Computed values

Crystal	Symmetry	Case	Method	Remark	E_vac − EF [eV]
NbSi2C3	Imm2	(100) surface, film 9.4 angstroms in thickness	r2SCAN+SOC	-	4.1
TiSnSe2Te2	P2/m	freestanding sheet, thickness 1 layer	r2SCAN+D3(BJ)	doubtful	5.5